| Compound | Symmetry | System | Theory | Result | measured |
|---|---|---|---|---|---|
| GaAgNaBO4 | I-4 | - | hybrid DFT (HSE06) | calculated band gap 3.09 eV | - |
| Bi2Ca3Sb | P6_3/mcm | - | DFT (r2SCAN) | a 8.369 angstrom; lattice constant c 6.754 angstrom; crystallographic density Dx 5.350 g/cc; mean nearest-neighbour distance 3.232 angstrom; shortest interatomic distance 3.203 angstrom | - |
| Mn3Ge | Pm-3n | - | HSEsol | magnetic moment 3.00 μB per atom | Mn3Ge (D0_22, I4/mmm): saturation moment per atom = 0.23 μB (298 K, composition Mn3.4Ge) |
| Co4IrTa | F-43m | point defect Fe_Co, 1 in 16 | DFT (PBEsol) | a 6.589 angstrom; average of the 6 shortest interatomic distances from the doping site 2.321 angstrom; change in average atomic volume 0.228 % | - |
| IrLa2MgO6 | - | (010) slab, about 8 Å thick | SOGGA | magnetic moment 0.10 μB per atom | - |
| Al2Ga2InN5 | I4mm | (110) facet, 4.3 Å film | HSE12 | calculated band gap 2.01 eV | - |
| Y4Au4Si3Ge | Cm | - | DFT (PBEsol) | arithmetic mean of the Voigt and Reuss shear moduli 48.36 GPa; Young's modulus (Voigt–Reuss–Hill average) 125.2 GPa; Γ-point frequency of the computational cell's topmost phonon branch 326.4 cm^-1; excess enthalpy over a mechanical mixture of P63mc YAuSi and P63mc YAuGe 2.076 meV/atom; isotropic Poisson ratio (VRH) 0.295; aggregate compressional wave velocity VP 4.284 km s⁻¹ | - |
| W5S7Se3 | Cm | - | r2SCAN+D3(BJ) | a 12.78 angstrom; b lattice parameter 3.208 angstrom; lattice constant c 14.48 angstrom | - |
| Ti4SiC2Sb | P-6m2 | neutral point defect Ti_Sb, 32-atom cell | MS-B86bl | DOS near EF (about ±0.4 eV) 0.527 states/eV per atom | - |
| AgLa2P2O | C2/m | (110) facet, 8.0 Å film | DFT (r2SCAN) | γ_surf 1.11 J/m^2 | - |
| Ti2Ga2O7 | P2_1/c | - | DFT (r2SCAN) | average volume per atom 12.5 Å^3/atom | - |
| Pt2HfSe4Te2 | P1 | - | rev-vdW-DF2 | DOS near EF (about ±0.4 eV) 0.304 states/eV per atom | - |